Simulation summary

When PbHg2F6 [Immm] is calculated with derived from DFT (r²SCAN), the E_g (r2SCAN starting point of G0W0) is 2.41 eV.

When CuSe4S2Br2 [P-1] is calculated with DFT-HSE06, the calculated energy gap is 1.34 eV.

When BiCdTe [R-3m] is calculated with optB86b-vdW, the heat of formation is -0.16 eV atom⁻¹.

When BiRuO3F [Cc] is calculated with DFT-r2SCAN, the density ρ is 8.02 g/cc, the energy above the lowest-energy combination of other phases is 132 meV per atom and the cohesive energy (E_coh) is 4.43 eV atom⁻¹.

When Li3CaCuS3 [R3m] is calculated with DFT-r2SCAN, the bulk modulus K is 57 GPa.

We ran DFT-r2SCAN on Mn4OsIr2Ga [P4/mmm] and found that its largest site-resolved magnetic moment is 3.54 μB, its spontaneous magnetization is 0.00 T, its absolute value of the spin polarization at E_F is 0.00 % and its energy by which FM order is favored over the best competing order is -186 meV per magnetic atom.

When SrCoPd [Pnma] is calculated with DFT-r2SCAN, the heat of formation is -0.05 eV atom⁻¹.

We ran DFT-HSE06 on Sn4O5F6 [Cmmm] and found that its calculated E_g (direct) is 2.78 eV, its density ρ is 4.89 g/cc and its energy above the lowest-energy combination of other phases is 138 meV per atom.